First-principles data

According to PET-OMAD-S (machine-learned potential), ordered In0.5Al0.5Sb in P3m1 has a mean atomic volume of 31.8 Å3/atom.
According to LAK, barium aluminum tantalate (Ba2AlTaO6) in P4/mmm has a mean atomic volume of 13.2 Å3/atom.
According to DFT (PBE), intermetallic NbVZn6 in P4/mmm ((001)-plane biaxial strain: -1.5%) has a mean atomic volume of 14.4 Å3/atom.
According to rVV10, intermetallic WAg in Cmmm has a mean atomic volume of 17.2 Å3/atom.